Simulation summary

We ran r2SCAN on TlSe-type KInS2 and found that its heat of formation is -1.1 eV atom⁻¹. We ran r2SCAN on Y8C4Bi (C2/m) and found that its volume is 22 Å3/atom.